First-principles data

## the gas-phase dissociative ionization e⁻ + SiHEt → SiEt + H⁺ + 2 e⁻
B2GP-PLYP-D3(BJ)//ωB97X-D3(BJ) results
remark: not checked against measurements
thermodynamic threshold energy at 0 K: 16.66 eV

## the gas-phase dissociative electron attachment e⁻ + WF5(OtBu) → WF5 + OtBu⁻
r2SCAN-D4//ωB97X-D3(BJ) results
remark: not checked against measurements
thermodynamic threshold energy at 0 K: 2.58 eV

## electron ionization of gaseous NiCl2(OH2) with neutral loss of NiCl2 to leave H2O⁺ and 2 free electrons
B2GP-PLYP-D3(BJ)//ωB97X-D3(BJ) results
remark: not checked against measurements
thermodynamic threshold energy at 0 K: 13.28 eV

## gas-phase dissociative electron attachment e⁻ + ZnCl(OPh) → Zn(OPh) + Cl⁻
r2SCAN-D4//ωB97X-D3(BJ) results
remark: not checked against measurements
thermodynamic threshold energy at 0 K: 0.82 eV

## dissociative electron attachment to gas-phase CoFCl yielding CoCl⁻ + F
CCSD(T)//ωB97X-D3(BJ) results
remark: not checked against measurements
thermodynamic threshold energy at 0 K: 3.74 eV

## the gas-phase ion-pair formation e⁻ + IrO2F → IrO2⁺ + F⁻ + e⁻
ωB97M-V//ωB97X-D3(BJ) results
remark: not checked against measurements
thermodynamic threshold energy at 0 K: 11.25 eV

## gas-phase dissociative electron attachment e⁻ + Sc(OMe)3 → Sc(OMe)2⁻ + OCH3
r2SCAN-D4//ωB97X-D3(BJ) results
remark: not checked against measurements
thermodynamic threshold energy at 0 K: 4.19 eV

## dissociative electron attachment to gas-phase RhBr3 yielding RhBr2⁻ + Br
ωB97M-V//ωB97X-D3(BJ) results
remark: not checked against measurements; a ground state's spin is unsure
thermodynamic threshold energy at 0 K: -1.98 eV

## gas-phase dissociative ionization e⁻ + ZnMe(NEtMe) → Zn(NEtMe)⁺ + CH3 + 2 e⁻
B2GP-PLYP-D3(BJ)//ωB97X-D3(BJ) results
remark: not checked against measurements
thermodynamic threshold energy at 0 K: 10.36 eV

## electron-induced loss of a singly charged chlorine cation from gas-phase AlOCl2 leaving neutral AlOCl and 2 free electrons
PBE0-D3(BJ)//ωB97X-D3(BJ) results
remark: not checked against measurements
thermodynamic threshold energy at 0 K: 16.35 eV

## the gas-phase dissociative ionization e⁻ + TiF(NH3) → Ti(NH3)⁺ + F + 2 e⁻
ωB97M-V//ωB97X-D3(BJ) results
remark: not checked against measurements; a ground state's spin is unsure
thermodynamic threshold energy at 0 K: 11.26 eV

## the gas-phase dissociative ionization e⁻ + PO2F → POF + O⁺ + 2 e⁻
B2GP-PLYP-D3(BJ)//ωB97X-D3(BJ) results
remark: not checked against measurements
thermodynamic threshold energy at 0 K: 18.28 eV